cesium barium thorium sulfide Cs2BaThS4 (space group P2/m) by r2SCAN+rVV10 → elastic constant (C46) 7.4 GPa
vanadium telluride V5Te4 (space group C2/m) by r²SCAN → elastic constant (C44) 37.2 GPa, elastic constant (C55) 23.6 GPa, elastic constant (C66) 40.4 GPa, elastic constant (C15) -0.2 GPa, elastic constant (C25) 3.4 GPa, elastic constant (C35) 13.0 GPa
Zr3NiIr2Ga2Al (space group Amm2) by r²SCAN → elastic constant (C11) 192 GPa, elastic constant (C12) 151 GPa, elastic constant (C13) 151 GPa, elastic constant (C22) 264 GPa, elastic constant (C23) 99.1 GPa, elastic constant (C33) 263 GPa
strontium gallium germanide Sr2GaGe (space group P2_1/m) by r²SCAN → elastic constant (C46) 3.6 GPa